Relaxed structures from a DFT study of these cases:
- cleavage on the (001) plane of HfSi2 (Cmcm); C49 structure, axes c < a < b
- the (001) surface of HfSi2 (Cmcm); C49 structure, axes c < a < b, cut between atomic planes 1.82 Å apart, with Hf and Si outermost on both sides

They can include metastable forms, forms that only their symmetry keeps from distorting, and reference structures, such as a clean host or a free molecule. Many lattices were held, and may come from another functional. Learned potentials proposed many of the starting structures, and made any amorphous part.

A slab (20 Hf and 40 Si atoms), relaxed in r2SCAN with the first 18 atoms held:
60
Lattice="3.6559 0 0 0 14.5964 0 0 0 30.7" pbc="T T F"
Hf 0.001 1.545 13.533
Si 1.829 3.646 13.533
Si 0.001 6.525 13.533
Hf 1.829 8.843 13.533
Si 0.001 10.944 13.533
Si 1.829 13.823 13.533
Si 1.829 0.774 15.354
Si 0.001 3.652 15.354
Hf 1.829 5.754 15.354
Si 0.001 8.072 15.354
Si 1.829 10.95 15.354
Hf 0.001 13.052 15.354
Hf 0.001 1.545 17.175
Si 1.829 3.646 17.175
Si 0.001 6.525 17.175
Hf 1.829 8.843 17.175
Si 0.001 10.944 17.175
Si 1.829 13.823 17.175
Si 1.829 14.237 5.991
Si 1.829 11.989 6.32
Hf 0.001 1.611 6.358
Si 1.829 3.699 6.357
Si 1.829 8.322 6.689
Hf 0.001 10.301 7.242
Si 0.001 7.659 7.895
Si 0.001 3.666 8.027
Hf 0.001 13.244 8.014
Si 1.829 0.833 8.103
Hf 1.829 5.721 8.166
Hf 1.829 8.784 9.805
Si 0.001 10.991 9.813
Hf 0.001 1.54 9.94
Si 1.829 3.639 9.925
Si 0.001 6.538 9.942
Si 1.829 13.821 9.874
Si 1.829 10.922 11.562
Si 1.829 0.756 11.725
Si 0.001 3.656 11.707
Hf 1.829 5.762 11.74
Si 0.001 8.122 11.695
Hf 0.001 13.049 11.705
Si 1.829 0.807 19.001
Si 0.001 3.655 19.001
Hf 1.829 5.762 18.981
Si 0.001 8.066 18.992
Si 1.829 10.937 18.99
Hf 0.001 13.049 19.004
Si 0.001 6.55 20.814
Hf 1.829 8.823 20.825
Si 1.829 13.889 20.792
Hf 0.001 1.517 20.908
Si 1.829 3.652 20.88
Si 0.001 10.924 20.883
Hf 1.829 5.774 22.528
Hf 0.001 13.116 22.512
Si 0.001 3.701 22.566
Si 1.829 11.037 22.582
Si 1.829 0.555 22.771
Si 0.001 7.839 22.883
Si 1.829 8.978 23.814
